Calculated properties

| compound | symmetry | case | functional | remark | result |
|---|---|---|---|---|---|
| Cu1 Sn1 Ti2 | P4/mmm | point defect Pd(Cu), 1/8 substitution | r2SCAN+SOC | doubtful: it includes the strain energy of another functional's geometry | substitutional energy -0.83 eV |
| Ir3 Mo1 | P63/mmc | point defect Ti(Mo), 1/6 substitution | r2SCAN | - | substitutional energy -2.05 eV |
| As2 Ba2 Mg1 | Cmc21 | - | PBEsol | - | formation enthalpy -1.06 eV per atom |
| NaSe | P63/mmc | Cl substituting for Se, 1 in 16 | r2SCAN+D4 | - | total magnetic moment per cell 1 μ_B; maximum local spin moment 0.559 μ_B |